[HSE] triclinic BiIrSrBaO6 in P1 (remark: doubtful): mixing energy relative to Ba2IrBiO6 and Sr2IrBiO6 in the P-1 structure = 9.216 meV per atom
[GGA-PBEsol] Sc3Zr3MnSb2 in P-62m (remark: doubtful: it relaxed to a cell whose proportions differ from the given one's by over 8%): enthalpy of formation = -0.55 eV per atom
[DFT-LDA] monoclinic Sb6Se6Te2S in Cm (remark: doubtful: it includes the strain energy of another functional's geometry): mixing energy relative to Sb2Se2Te and Sb2Se2S in the R3m structure = 3.283 meV per atom
[HSE] tetragonal CeSi2 in I41/amd, point defect Al_{Si}, 1/20 substitution (remark: doubtful: it includes the strain energy of another functional's geometry): energy of substitution = 0.09 eV
[PET-OMat-S (machine-learned potential)] orthorhombic Ni2IrHf5 in Fmmm, neutral point defect Ni_{Hf} (15-fold site), 32-atom cell, μi = μi(pure element): formation energy E_f = 0.69 eV
[GGA-PBEsol] trirutile-type Bi2MgO6, point defect Sc_{Bi}, 1/8 substitution (remark: doubtful: the moment doesn't fit the electron count, so bands are partly filled on this k-mesh): cell spin magnetic moment = 0.889 Bohr magnetons, largest atomic spin magnetic moment = 0.234 Bohr magnetons
[r²SCAN] hexagonal Fe6MgGe6 in P6/mmm, neutral point defect Fe_{Ge} (site 2 of 3), supercell of 39 atoms: near-Fermi-level density of states (DOS, window half-width ≈ 0.4 eV) = 0.453 states/eV per atom, spin polarization P close to the Fermi level = -19.78 %, cell spin magnetic moment = 43.74 Bohr magnetons, largest atomic spin magnetic moment = 3.171 Bohr magnetons
[HSE] monoclinic GaAg5Ba6 in C2/m, point defect Zn_{Ag} (site 3 of 3), 1/10 substitution: energy of substitution = 0.15 eV